First-principles data

USc2Li2Se6 (space group C2/m) | DFT (r2SCAN) | hole effective mass along the b axis 11 m_0 | hole eff. mass (8° from bc-plane normal) 19 m_0 | mh* (8° from c) 41 m_0
Mg2ScY (space group P4/mmm) | DFT (r2SCAN) | principal component of the electric field gradient at the magnesium site -0.07 ×10²¹ V/m² | Mg quadrupolar asymmetry parameter ηQ 0.00 | absolute value of eQV_zz/h at the magnesium nucleus 0.327 MHz | frequency of the uppermost Mg NQR line 0.098 MHz
LaO2H2I (space group P21/m) | r²SCAN shifted to the HSE06 gap + SOC | static refractive index n(0) 2.01 | high-frequency dielectric constant 4.03 | index of refraction n for 589 nm light 2.06 | long-wavelength refractive-index anisotropy 0.066 | Δn(589 nm) 0.072 | constringence 27
RbTl2In3F12 (space group R-3m) | DFT (r2SCAN) | In–F nearest-neighbor distance 2.03 Å | Tl–F nearest-neighbor distance 2.53 Å | Rb–F nearest-neighbor distance 2.93 Å
Zr6IrGe2 (space group P-62m) | DFT (r2SCAN) | PDOS(EF) of zirconium 4d orbitals per eV per atom of Zr 1.25 | PDOS(EF) of iridium 5d orbitals per eV per atom of Ir 0.52 | PDOS(EF) of germanium 4s orbitals per eV per atom of Ge 0.013 | PDOS(EF) of germanium 4p orbitals per eV per atom of Ge 0.25
Ir4Sr3Si4 (space group Immm) | DFT (r2SCAN) | PDOS(EF) of strontium 4d orbitals per eV per atom of Sr 0.22 | PDOS(EF) of iridium 5d orbitals per eV per atom of Ir 0.31 | PDOS(EF) of silicon 3p orbitals per eV per atom of Si 0.30
InAlB2O6 (space group R-3) | DFT (r2SCAN) | splitting of the top two valence bands 0.00 eV
Fe3Sr2O3Se2 (space group Pbam) | r²SCAN shifted to the HSE06 gap | na(589 nm) 2.44 | refractive index at 589 nm for light polarized along b 2.46 | refractive index n in the crystallographic c direction at λ = 589 nm 2.41
ScMg2I6 (space group C2/m) | hybrid DFT (HSE06) | largest sphere-integrated Sc moment magnitude 0.73 Bohr magnetons
Bi2Ag2Ba (space group I4/mmm) | r²SCAN+rVV10 | imaginary dielectric function ε2 (interband only) at 0.5 eV 18 | imaginary dielectric function ε2 (interband only) at 0.75 eV 18 | imaginary dielectric function ε2 (interband only) at 1 eV 21 | imaginary dielectric function ε2 (interband only) at 1.25 eV 22 | imaginary dielectric function ε2 (interband only) at 1.5 eV 17 | imaginary dielectric function ε2 (interband only) at 2 eV 12
Ba3Ir4Ga4 (space group I-43m) | DFT (r2SCAN) | modulus of elasticity in shear 34.7 GPa | modulus of elasticity 93.0 GPa | Poisson ratio 0.34 | D_calc 9.86 g cm⁻³ | bulk modulus 96.4 GPa | AU 0.00
Cs3Hg2CdCl9 (space group P-3m1) | r²SCAN+rVV10 | E_f -1.62 eV/atom
Ag2Au3In2 (space group C2/m) | DFT (r2SCAN) | Ag 4d orbital occupancy per atom 9.8 | normalized first moment of the occupied Ag 4d projected density of states about EF -5.12 eV | Au 5d orbital occupancy per atom 9.7 | normalized first moment of the occupied Au 5d projected density of states about EF -4.78 eV | In 5s orbital occupancy per atom 1.3 | normalized first moment of the occupied In 5s projected density of states about EF -6.00 eV
Ru2Ca3SrO8 (space group Iba2) | hybrid DFT (HSE06) | calculated bandgap Eg for a single spin orientation 2.64 eV
Ga5Co3Y2 (space group Ibam) | DFT (r2SCAN) | avg. Bader vol. (Y) 15.1 Å^3 | avg. Bader vol. (Co) 15.5 Å^3 | avg. Bader vol. (Ga) 17.2 Å^3
Mg3Pd2Au (space group P4/mmm) | DFT (r2SCAN) | wavelength at the reflectance minimum 520 nm | dip reflectance 63 %
MoCd2LiF8 (space group Cmmm) | r²SCAN+U | Mo magnetic moment 1.76 Bohr magnetons
Ba2LaCu4O8 (space group Cmmm) | DFT (r2SCAN) | mean atomic volume 13.9 A^3/atom
Cu2NaO2 (space group Pnma) | DFT (r2SCAN) | effective electron mass in the b direction 13 m_0 | conduction-band effective mass along a 18 m_0 | electron effective mass along c 37 m_0
Zn2CuSrF8 (space group Cmmm) | r²SCAN+U | absolute value of eQV_zz/h at the copper nucleus 147 MHz | frequency of the uppermost Cu NQR line 73.7 MHz | principal component of the electric field gradient at the zinc site 2.46 ×10²¹ V/m² | Zn quadrupolar asymmetry parameter ηQ 0.39 | absolute value of eQV_zz/h at the zinc nucleus 7.26 MHz | frequency of the uppermost Zn NQR line 2.12 MHz
Rh3Co3V2 (space group Pmmm) | DFT (r2SCAN) | V magnetic moment -1.12 Bohr magnetons
SnPd6Sr2B (space group R-3m) | DFT (r2SCAN) | imaginary dielectric function ε2 (interband only) at 0.5 eV 64 | imaginary dielectric function ε2 (interband only) at 0.75 eV 50 | imaginary dielectric function ε2 (interband only) at 1 eV 29 | imaginary dielectric function ε2 (interband only) at 1.25 eV 15 | imaginary dielectric function ε2 (interband only) at 1.5 eV 13 | imaginary dielectric function ε2 (interband only) at 2 eV 17
C4H12O3Si (space group P21/c) | r²SCAN+rVV10 | principal component of the electric field gradient at the silicon site -0.84 ×10²¹ V/m² | Si quadrupolar asymmetry parameter ηQ 0.19
Al2PdZr6 (space group P-62m) | DFT (r2SCAN) | bulk resistivity times mean free path along the axis where the product is largest 22.9 ×10⁻¹⁶ Ω m²